Simulation summary

Mo (Im-3m), cleavage through a sheet of Mn on Mo sites in the (100) plane, 2.52 Mn per nm² or 1 per 4 primitive cells of the plane, neutral cell, cut between atomic planes 1.58 Å apart; RPBE on rescaled r2SCAN geometries (remark: the same calculation in r2SCAN missed its lab check; may be of another magnetic state); change in relaxed ideal work of fracture per Mn atom (energy at the new surface minus that in the bulk, negative if embrittling) -1.01 eV; relative change in relaxed work of separation with respect to the pure crystal -6.8 %
hexagonal aluminium nitride (P6₃mc, #186), cleavage along a (101̄0) plane doped with Mn at Al sites, wurtzite-type, 1 Mn per 4 planar primitive cells (1.62 at./nm²), electrically neutral cell, fracture through the 1.79 Å gap between atomic planes, Al and N in the outermost layer of each face; r²SCAN (remark: not checked against measurements; may depend on the slab's thickness); change in relaxed ideal work of fracture per Mn atom (energy at the new surface minus that in the bulk, negative if embrittling) -1.36 eV; relative change in relaxed work of separation with respect to the pure crystal -7.3 %; relaxed cleavage energy (sum over both faces) 4.49 J/m^2